crystal  case  theory  remark  result
bare (10-10) surface of AlN  ordered monolayer of the thiol C4H10S (R-SH → RS* + H*, R = butyl, H* on a surface anion), 4.32 molecules per square nanometre, with 2 in the computational cell  r2SCAN+rVV10 on rev-vdW-DF2 geometries  not checked against measurements  average reaction energy per adsorbate (uncoated surface and gas as reference, negative = favourable) -3.38 eV
α-cristobalite SiO2(101) with 4.9 single silanols per nm²  reaction O-AlMe(OH)* + H2O → O-Al(OH)2* + CH4 (co-reactant's ligand exchange; following O-H* + AlMe3 → O-AlMe2* + CH4 and then O-AlMe2* + H2O → O-AlMe(OH)* + CH4; the grafted Al is bonded to one O and one OH of the surface), 1.63 nm² cell  RPBE//r2SCAN+rVV10  not checked against measurements  overall reaction energy ΔE (isolated reactants → isolated products) -1.24 eV; overall reaction energy at the most favourable site found (isolated reactants → isolated products) -1.40 eV; reaction energy from isolated reactants to adsorbed products (before desorption) -1.15 eV; desorption energy of the gas-phase product -0.09 eV